Calculated properties

Compound & Symmetry & Method & Result \\
\hline
tetragonal Y₁₀C₃Bi₄ & I4/mmm & r²SCAN+rVV10 & electrons per atom (filled shells, Y 4d) 2.1; electrons per atom (filled shells, C 2p) 3.3; band centre from the Fermi level (filled shells, C 2p) -2.76 eV; electrons per atom (filled shells, Bi 6s) 1.6; band centre from the Fermi level (filled shells, Bi 6s) -11.79 eV; electrons per atom (filled shells, Bi 6p) 3.8 \\
triclinic Rb₂NaMn₃F₁₂ & P-1 & r²SCAN+U & electrons per atom (filled shells, Rb 4p) 6.0; band centre from the valence band top (filled shells, Rb 4p) -8.77 eV; electrons per atom (filled shells, Mn 3d) 4.8; band centre from the valence band top (filled shells, Mn 3d) -3.69 eV; electrons per atom (filled shells, F 2p) 5.7; band centre from the valence band top (filled shells, F 2p) -3.76 eV \\
KNbOBr2Cl2 & C2 & r²SCAN+rVV10 & electrons per atom (filled shells, K 3p) 6.0; band centre from the valence band top (filled shells, K 3p) -11.80 eV; electrons per atom (filled shells, Nb 4d) 2.9; band centre from the valence band top (filled shells, Nb 4d) -3.22 eV; electrons per atom (filled shells, O 2p) 4.7; band centre from the valence band top (filled shells, O 2p) -3.16 eV \\
orthorhombic Ba₄Ru₃O₁₀ & Cmce & DFT (r2SCAN) & electrons per atom (filled shells, Ba 5p) 5.9; band centre from the valence band top (filled shells, Ba 5p) -12.31 eV; electrons per atom (filled shells, Ru 4d) 5.9; band centre from the valence band top (filled shells, Ru 4d) -3.82 eV; electrons per atom (filled shells, O 2p) 5.0; band centre from the valence band top (filled shells, O 2p) -3.85 eV \\
tetragonal Rb₂CuNiCl₆ & I4/mmm & r²SCAN+U & electrons per atom (filled shells, Rb 4p) 6.0; band centre from the valence band top (filled shells, Rb 4p) -8.55 eV; electrons per atom (filled shells, Cu 3d) 9.4; band centre from the valence band top (filled shells, Cu 3d) -3.18 eV; electrons per atom (filled shells, Ni 3d) 8.3; band centre from the valence band top (filled shells, Ni 3d) -3.30 eV \\
monoclinic TaNbIr₂Ge₂ & Pm & DFT (r2SCAN) & electrons per atom (filled shells, Ta 5d) 3.8; band centre from the valence band top (filled shells, Ta 5d) -2.41 eV; electrons per atom (filled shells, Nb 4d) 4.1; band centre from the valence band top (filled shells, Nb 4d) -2.31 eV; electrons per atom (filled shells, Ir 5d) 7.9; band centre from the valence band top (filled shells, Ir 5d) -3.26 eV \\
tetragonal Ti₈PdCu₃ & P4/mmm & DFT (r2SCAN) & electrons per atom (filled shells, Ti 3d) 2.9; band centre from the Fermi level (filled shells, Ti 3d) -1.43 eV; electrons per atom (filled shells, Pd 4d) 9.3; band centre from the Fermi level (filled shells, Pd 4d) -3.72 eV; electrons per atom (filled shells, Cu 3d) 9.7; band centre from the Fermi level (filled shells, Cu 3d) -3.55 eV \\
hexagonal GdCuSi & P6₃/mmc & DFT (r2SCAN) & electrons per atom (filled shells, Si 3p) 3.4; band centre from the Fermi level (filled shells, Si 3p) -2.34 eV \\